Computed values

tetragonal MgGeSb2 (I-42d, tetragonal) by G₀W₀@r2SCAN (with r2SCAN's spin-orbit coupling added) -> calculated least direct gap by G0W0 with spin-orbit coupling 0.94 eV, calculated excess of the least direct gap over the band gap by G0W0 with spin-orbit coupling 0.00 eV
monoclinic ordered Ge0.625Si0.375O2 (C2, monoclinic) by G₀W₀@r2SCAN (with r2SCAN's spin-orbit coupling added) -> calculated least direct gap by G0W0 with spin-orbit coupling 7.70 eV, calculated excess of the least direct gap over the band gap by G0W0 with spin-orbit coupling 0.00 eV
Tl2BeSnTe4 (I-42m) by G₀W₀@r2SCAN (with r2SCAN's spin-orbit coupling added) -> calculated least direct gap by G0W0 with spin-orbit coupling 1.08 eV, calculated excess of the least direct gap over the band gap by G0W0 with spin-orbit coupling 0.03 eV
trigonal AlGeSiTe (P-3m1, trigonal) by G₀W₀@r2SCAN (with r2SCAN's spin-orbit coupling added) -> calculated least direct gap by G0W0 with spin-orbit coupling 1.70 eV, calculated excess of the least direct gap over the band gap by G0W0 with spin-orbit coupling 0.26 eV
Tl2MgSnTe4 (C2/c) by G₀W₀@r2SCAN (with r2SCAN's spin-orbit coupling added) -> calculated least direct gap by G0W0 with spin-orbit coupling 0.85 eV, calculated excess of the least direct gap over the band gap by G0W0 with spin-orbit coupling 0.00 eV
hexagonal RbZnSb (P63/mmc, hexagonal) by G₀W₀@r2SCAN (with r2SCAN's spin-orbit coupling added) -> calculated least direct gap by G0W0 with spin-orbit coupling 1.15 eV, calculated excess of the least direct gap over the band gap by G0W0 with spin-orbit coupling 0.00 eV
monoclinic As2Se2S (C2/m, monoclinic) by G₀W₀@r2SCAN (with r2SCAN's spin-orbit coupling added) -> calculated least direct gap by G0W0 with spin-orbit coupling 1.25 eV, calculated excess of the least direct gap over the band gap by G0W0 with spin-orbit coupling 0.14 eV
rhombohedral S6O18 (R-3, rhombohedral) by G₀W₀@r2SCAN -> calculated least direct gap by G0W0 with spin-orbit coupling 9.60 eV, calculated excess of the least direct gap over the band gap by G0W0 with spin-orbit coupling 0.00 eV